crystal & symmetry & method & remark & ΔE_mix vs. C2/m Ca₂Mn₃O₈ and C2/m Ca₂Ti₃O₈ [meV/atom] \\
\hline
calcium titanium manganese oxide (Ca₂TiMn₂O₈) & C2/m, #12 & HSE06 & doubtful: it includes the strain energy of another functional's geometry & 19.96 \\